Calculated properties

According to RPBE//r²SCAN+rVV10, the etch step (*O)3Si(OH) + H2O(g) → (*O)2Si(OH)2 + *OH (H2O breaking the Si-O back bond, with a neighbouring group of the surface as the proton's relay) on α-quartz SiO₂(101̄0) with a vicinal silanol density of 7.6 nm⁻² (simulation cell of 1.31 nm²) (remark: not checked against measurements) has an adsorption energy before reaction (negative if bound) of -0.26 eV, a reaction energy (from the separated reactants to the product) of 2.18 eV and a reaction energy (from the separated reactants to the product, at the best site found) of 0.33 eV.
According to B3LYP-D4/C-PCM, the intermediate in the aqueous oxidation of the Si-Si bond of SiH(OH)-Si on an edge of a ten-atom cage cut from silicon and capped with H, as on a (100) face (a cluster model of silicon) by H2O2 with HCl (3 further explicit waters, etchant at 1 mol/L, its parts already together, multistep oxidation; at this point: adduct) has a Si-Si distance (bond to the leaving group) of 2.364 Å.
According to PBEsol on HSE06 geometries, a Ca atom occupying an Al lattice site in wurtzite aluminum nitride [#186] (charge 0, spin 1/2, about Cs symmetry, nucleus: N with 4 Al at 1.86 to 1.90 Å, 2.78 Å from the atom with the most spin, mean of 2 alike) has an isotropic ¹⁴N hyperfine coupling a of 1.91 MHz, an axial ¹⁴N hyperfine coupling b (A∥ = a + 2b) of 3.56 MHz, a quadrupole coupling eQVzz/h of ¹⁴N of -0.09 MHz and a net spin on the atom (in its Voronoi cell) of 0.066 electrons.
According to r²SCAN+rVV10//rev-vdW-DF2, Si₃H₈ on the Si-terminated tetragonal MoSi₂(112) surface at an initial Br coverage of 6.5 atoms/nm² (in-plane cell area 1.24 nm²) (remark: the same calculation in rev-vdW-DF2 missed its lab check on clean surfaces; the surface itself rearranges; the layer has a lower arrangement that the search missed) has an adsorption energy (negative if bound) of -0.46 eV and a change in adsorption energy from the clean surface (positive if weaker) of 0.07 eV.
According to transition-state theory on rev-vdW-DF2 on r²SCAN+rVV10 geometries, one O2 molecule on free-standing monolayer h-BN with a four-atom hole (one N and its three neighbours) whose 6 rim atoms each carry one H (remark: not checked against measurements; rough, by a factor of ten or more; no tunnelling) has a log10 of the rate of crossing the barrier through the sheet in s⁻¹ (per opening, from the gas at 1 bar, 25 °C) of -10.6 and a log10 of the rate of crossing the barrier through the sheet in s⁻¹ (per opening, from the gas at 1 bar, 400 °C) of -1.9.
At the harmonic transition-state theory on r²SCAN+rVV10//rev-vdW-DF2 level, bond scission Si₃H₈* → SiH₃SiH₂SiH₂* + H* on Ru/Si-terminated CsCl-structure RuSi(110) bearing 6.2 coadsorbed CO per nm² (in-plane cell area 0.97 nm²) (remark: the same calculation in rev-vdW-DF2 missed its lab check on clean surfaces' barriers) shows a log10 of the backward rate constant in s⁻¹ (300 °C, per site at unit coverages) of 3.4 and a log10 of the reaction probability per collision from the gas (300 °C, if the layer doesn't block it) of 0.0.
At the rev-vdW-DF2//r²SCAN+rVV10 level, 4H-SiC(000-1), with one H on each top C atom, after replacing 6.1 H per nm² by I (0.98 nm² cell) (remark: on the hexagonally stacked one of this polytype's two terraces; r2SCAN+rVV10 missed its lab check on level shifts) shows a shift of the vacuum level from the unmodified surface (against the potential deep in the slab) of 1.18 eV.
At the B3LYP-D4/C-PCM level, the first transition state in the aqueous cleavage of the Si-O bond of SiF3-OH by H3PO4 with H3O⁺ (3 further explicit waters, etchant at 1 mol/L, its parts already together, associative path; at this point: Si-O forms) shows a Si-O distance (bond to the leaving group) of 1.617 Å, a magnitude of the imaginary frequency of 143 cm-1, a Si-O distance (forming bond) of 2.206 Å and an angle between the forming bond and the bond to the leaving group of 84 degrees.
At the ωB97X-D3(BJ) level, the SiBr(CH₃)₃ + Al(CH₃)₃ → Si(CH₃)₄ + Al(CH₃)₂Br TS (ligand exchange, gas phase) (reaction path with spin multiplicity 1) shows a Si-Br distance (breaking bond) of 2.61 Å, a Si-Br Mayer bond order (breaking bond) of 0.53, a Al-C distance (breaking bond) of 2.04 Å, a Al-C Mayer bond order (breaking bond) of 0.74, a Si-C distance (forming bond) of 2.55 Å and a Si-C Mayer bond order (forming bond) of 0.34.
At the r²SCAN+rVV10 level, the reaction Si-O + NH3 → Si-NH2 + H-O of one molecule with one Si-O bond in HfSiO₄ (amorphous) (scission of a representative 1.62 Å bond, with 4 O around the attacked silicon and 2 Si subtending 133° at the leaving oxygen) (remark: a learned potential made the glass; other bonds change too; the search may have missed a lower form) shows a zero-point correction to the reaction energy (from the free gas and the empty glass) of 0.15 eV.
At the r2SCAN level, an O atom (bonded to 1 In and 3 Zn; 2.56 Å from the defect) at interstitial H (charge -1; as H on metal; nearest metals Zn at 1.6 Å, In at 1.9 Å, Zn at 2.2 Å, Zn at 3.1 Å and In at 3.2 Å) in amorphous indium zinc oxide with an atomic In:Zn ratio of 1:5 (remark: not checked against measurements; a learned potential made the glass; usually not the lowest form at this charge; includes a lasting rearrangement of the glass; without the cell's charged background, about 0.2 eV higher per unit of positive charge; with the core hole its sign may differ) shows an initial-state O 1s binding-energy shift (relative to its element's mean in the defect-free film) of -0.06 eV and an initial-state O 1s binding-energy shift (relative to the same atom without the defect) of -0.05 eV.
According to PBEsol on r²SCAN geometries, a Ni atom occupying a B lattice site in tantalum diboride (TaB₂) [#191] (remark: not checked against measurements) has a solution energy (against bulk Ni and bulk B) of -0.52 eV.
At the HSE06 on r²SCAN geometries level, MgZnO₂ (Pmc21) with 6.25% of the O sites occupied by Cl (2.6×10²¹ cm⁻³) (ordered alloy, periodic array of neutral dopants, site beside 2 Mg and 2 Zn, at the undoped r2SCAN lattice, site symmetry m, no spin-orbit coupling) (remark: not checked against measurements; another form is close in energy, and other methods may prefer it) shows a dopant scattering potential for electrons (rms matrix element times cell volume, between states 0.96 Å⁻¹ apart and 1.88 eV from the band edge) of 30 eV Å³.
At the HSE06 on r²SCAN geometries level, an O atom (bonded to 2 In and 2 Zn; 3.57 Å from the defect) at an O vacancy holding one H (charge -1; as H on metal; the missing O was bonded to 3 In; nearest metals In at 1.8 Å, In at 2.1 Å, In at 2.7 Å, In at 3.5 Å and In at 3.6 Å) in amorphous indium zinc oxide with an atomic In:Zn ratio of 2:1 (remark: such values missed their lab check; a learned potential made the glass; it may ionize in a larger cell; metals trap two of the electrons, and in HSE06 such forms are almost never as stable as charge +1; the sign means little, as η is near 1) shows a quadrupole coupling C_Q of ¹⁷O of -3.63 MHz.
At the HSE06 on r²SCAN geometries level, the recoil ejection of Br from the surface of Br-modified Si(100) (10.2 Br atoms/nm² added to the clean p(2×2) buckled-dimer surface) (Br recoil perpendicular to and away from the surface, outermost site, 1 Br–Si surface bond, cell area 1.18 nm², 0 K) (remark: the same calculation in r2SCAN missed its lab check on differences between elements' cohesive energies) shows a frozen-atom removal energy (to take neutral Br far away with every atom frozen) of 3.47 eV.
At the level of a mean-field microkinetic model on rev-vdW-DF2 (worse than guessing on published processes), Mo₅Si₃-on-Mo₅Si₃(110) thermal ALD (Si-terminated starting surface, MoO₂Br₂ pulse, then Si₂Cl₆ pulse, then H₂ pulse) (doses: 10 Pa for 2 s then 100 Pa for 10 s then 100 Pa for 10 s, with 5 s purges) (remark: this model missed its lab check; saturation is unsure, as dense layers rebuild the surface; no growth of Mo5Si3, with solid SiO2 favoured; that may be false, as this functional puts deposition too far uphill) shows a net Mo growth per cycle (100 °C) of 0.00 atoms/nm², a net Si growth per cycle (100 °C) of 0.00 atoms/nm², a net Mo growth per cycle (200 °C) of 0.00 atoms/nm², a net Si growth per cycle (200 °C) of 0.00 atoms/nm², a net Mo growth per cycle (300 °C) of 0.00 atoms/nm² and a net Si growth per cycle (300 °C) of 0.00 atoms/nm².